Computed values

The (110) surface of MgO [Fm-3m] (16.5 Å film) was studied in WC (remark: doubtful: it includes the strain energy of another functional's geometry), where its surface energy σ equals 2.28 J/m². In experiments on MgO (Fm-3m), the mean surface energy is 1.2 J/m² (approximate).

Within PW91, a rock-salt CdSe(001) slab (8.6 Å film) is found to have a theoretical E_g of 0.00 eV. In the lab, bulk CdSe (phase not stated) shows a band gap of 1.83 eV (4.2 K).

Within DFT-r2SCAN, a magnesium substitutional on aluminum (next to 2 N) in In₂Al₂N₃P [Pmm2] (1 in 8) is found to have a DOS within ~0.4 eV of E_F of 0.089 states/eV per atom.

Within DFT-PBE, a neutral cesium-site vacancy (site 2 of 2) in Cs₂Rb₂Cl₃Br [Pmm2] (under +0.8% of biaxial strain in the (100) plane ({110} on the underlying tetragonal axes), 32-atom cell) is found to have a cell spin magnetic moment of 0.941 μ_B and a maximum spin magnetic moment on a single atom of 0.120 μ_B.